Calculated properties

## zinc(II) oxide, F$_{O}$-Cu$_{Zn}$ associate, charge 0, atom: O with 3 Zn at 1.93 to 1.94 Å and 1 Cu at 2.18 Å, 2.2 Å from the defect
PBEsol ΔSCF on r2SCAN geometries results
remark: such values missed their lab check
O 1s core-level shift (CLS) referenced to the ideal bulk crystal: -0.55 eV

## amorphous InGaZnO4 (cooled at 270 K/ps), O atom (neighbours Ga at 1.91 Å (which has 4 O), Ga at 1.94 Å (5 O), In at 2.17 Å (4 O); 3.69 Å from the defect) at interstitial H (charge -1; as H on metal; nearest metals In at 1.8 Å, Zn at 2.1 Å, In at 2.8 Å, Ga at 3.1 Å and Zn at 3.3 Å)
LAK ΔSCF on r2SCAN geometries results
remark: not checked against measurements; a learned potential made the glass; usually not the lowest form at this charge; includes a lasting rearrangement of the glass; without the cell's charged background, about 0.2 eV higher per unit of positive charge
XPS chemical shift ΔE$_{b}$ of the O 1s level relative to its mean in the defect-free film: 0.04 eV

## amorphous mixed oxide of indium, gallium and zinc in the atomic proportions 1:1:2, O atom (neighbours Ga at 1.86 Å (which has 4 O), Zn at 1.99 Å (4 O), In at 2.17 Å (4 O), Zn at 2.21 Å (5 O); 3.74 Å from the defect) at an O vacancy (charge 0; the missing O was bonded to 2 In and 2 Zn; nearest metals Zn at 1.7 Å, In at 1.8 Å, In at 2.5 Å, Zn at 2.6 Å and Zn at 3.5 Å)
HSE06 ΔSCF on r2SCAN geometries results
remark: not checked against measurements; a learned potential made the glass
XPS chemical shift ΔE$_{b}$ of the O 1s level relative to its mean in the defect-free film: -0.34 eV

## hydroxylated α-cristobalite SiO$_{2}$(101) (single silanols, 4.9 OH/nm²), O atom (in AlClHO; bonded to H and Al; accepting an H bond from O) of the adsorbed product of the step O-AlCl2* + H2O → O-AlCl(OH)* + HCl (earlier: AlCl3 monomer binds at O-H and loses Cl as HCl), coverage 0.61 per nm²
HSE06 ΔSCF on r2SCAN+rVV10 geometries results
remark: not checked against measurements; the product may have lower forms
O 1s CLS relative to O coordinated to 2 H in an isolated H$_{2}$O molecule: -1.90 eV